First-principles data

Task: estimate the DFT-r2SCAN result for an Y vacancy adjacent to a Si-for-Y substitution (V(Y)–Si(Y)) in cubic Y₂O₃ (defect charge -2, Y site with CN = 6, host d(Y–O) = 2.25–2.33 Å).
Answer: q_Bader(Y) for one atom 4.8 Å from the defect center 2.20 e and q_Bader(Y) for one atom 4.9 Å from the defect center 2.20 e

Q: What does DFT-r2SCAN give for an O vacancy adjacent to an Y-for-Zr substitution (V(O)–Y(Zr)) in ZrSiO₄ (I4₁/amd) (charge +1, atom: Y with 7 O at 2.15 to 2.38 Å, part of the defect)?
A: The QTAIM atomic charge of Y in the ground state is 2.28 e.